WNi4 (I4/m), (101) surface, 11.9 Å film by HISS → theoretical band gap Eg 0.00 eV
YLi3As2(11-20) (P-3m1), 12.6 Å thick layer by HSE → theoretical band gap Eg 1.17 eV
MgBaF4, thin (010)-oriented layer, approximately 7 Å thick, with Cl on the outermost F sites by HISS → theoretical band gap Eg 4.96 eV
Rh4Co5 (I4/mmm) by WC → theoretical band gap Eg 0.00 eV
MnFeCo3PtNi2 (P2/m) by GGA-PBEsol (remark: doubtful: it relaxed to a cell whose proportions differ from the given one's by over 8%) → theoretical band gap Eg 0.00 eV
Cu2Y2O5(010) (C2/m), 3.9 Å thick layer by HISS → theoretical band gap Eg 0.57 eV
GaCuBe2S4 (I-42m) by HSE12s → theoretical band gap Eg 3.53 eV
MoTi4(101) (I4/m), 8.7 Å thick layer by HSEsol → theoretical band gap Eg 0.00 eV
AuTa, thin (101)-oriented layer, around 8 Å thick, {221} surface in the parent cubic setting by GGA-PBEsol → theoretical band gap Eg 0.00 eV
TiSb (P2_13) by LDA → theoretical band gap Eg 0.00 eV
Ni2PtB(010) (Cmcm), 8.3 Å thick layer by GGA-PBEsol → theoretical band gap Eg 0.00 eV
CuIr4(101) (I4/m), 6.4 Å thick layer by HSEsol → theoretical band gap Eg 0.00 eV
SnPd2Ti2(0001) (R-3m), 14.2 Å thick layer by GGA-PBEsol → theoretical band gap Eg 0.00 eV
PtCaSi(010) (Pnma), 8.7 Å thick layer by HSE → theoretical band gap Eg 0.00 eV
GaAsO4(110) (C222_1), 5.0 Å thick layer by r²SCAN → theoretical band gap Eg 4.30 eV
In4AuPd(101) (P4/mmm), 11.1 Å thick layer by HSE → theoretical band gap Eg 0.00 eV